DFT results

Heusler Ni₂NbAl, (110) facet
functional: r2SCAN meta-GGA
remark: on (110), with the saddle 0.41 eV below the gas
r2SCAN activation energy for NH₃ dissociation from the gas phase: 0.00 eV